- magnesium indium sulfide (MgIn$_{5}$S$_{8}$) (F$\bar{4}$3m): DFT (r2SCAN) stiffness coefficient c$_{11}$ 79.3 GPa, stiffness coefficient c$_{12}$ 60.2 GPa, stiffness coefficient c$_{44}$ 26.8 GPa
- TaNb3N (P2/m): DFT (r2SCAN) magnitude of the N quadrupole coupling constant 0.818 MHz, highest NQR transition frequency for N 0.750 MHz
- AgAsS$_{2}$ (C2/c): r2SCAN shifted to the HSE06 gap calculated excess of the optical onset over the energy gap 0.09 eV, lowest photon energy with direct absorption coefficient α$_{dir}$ ≥ 10 μm⁻¹ 2.18 eV, linear absorption coefficient (direct transitions, 589 nm) 7.3 per μm, photovoltaic efficiency limit of a 0.5 μm film from direct optical transitions 29.0 %
- Bi$_{2}$GeS$_{4}$ (Pnma): r2SCAN shifted to the HSE06 gap with spin–orbit coupling calculated excess of the optical onset over the energy gap 0.17 eV, lowest photon energy with direct absorption coefficient α$_{dir}$ ≥ 10 μm⁻¹ 1.68 eV, linear absorption coefficient (direct transitions, 589 nm) 22 per μm, photovoltaic efficiency limit of a 0.5 μm film from direct optical transitions 27.2 %